DFT results

- Ge₂As₂STe₄ (space group R3m), ε_biax = +2% in the (0001) plane: rev-vdW-DF2 mean atomic volume 27.2 Å³/atom